Computed values

We ran rev-vdW-DF2 on Al(CH3CH(CH2)CH3)2Cp adsorbed on Al-terminated Al3Ta(110) (remark: some starts fell apart, so it may be short-lived) and found that its shortest bond from adsorbate Al to surface Al is 2.65 Å, its shortest bond from adsorbate Al to surface Ta is 2.97 Å, its shortest bond from adsorbate C to surface Al is 2.23 Å, its longest Al-C bond length within the adsorbate is 2.31 Å and its longest C-C bond length within the adsorbate is 1.55 Å.
When Al(CH3CH(CH2)CH3) adsorbed on Al/Sc-terminated Al3Sc(111) precovered with 13.8 Al per nm² (1.16 nm² cell) is calculated with rev-vdW-DF2, the shortest bond from adsorbate Al to surface Al is 2.59 Å, the Al-C bond length within the adsorbate is 1.99 Å and the longest C-C bond length within the adsorbate is 1.54 Å.